* rutile vanadium dioxide, substitutional fluorine on the oxygen site, 25% F: WC density of states N(E) averaged over approximately EF ± 0.4 eV 0.466 states/eV per atom, spin polarization near the Fermi level 92.69 %, net spin magnetisation per cell 3 μ_B, largest local spin magnetic moment μ_spin 1.516 μ_B
* Ge2TiSiN4O2 (space group P1): LDA (remark: doubtful: it includes the strain energy of another functional's geometry) formation energy per atom -1.35 eV per atom
* Cd2ZnS2Se (space group Imm2): GGA-PBEsol unit cell dimension a 4.062 Å, length of lattice vector b 12.13 Å, cell parameter along the c axis 5.782 Å, volumetric mass density 5.049 g/cm^3, mean NN distance 2.407 Å, shortest interatomic distance 2.318 Å
* B2 nickel monoaluminide: GGA-PBEsol bulk modulus K 174 GPa [experiment: bulk modulus 166 GPa]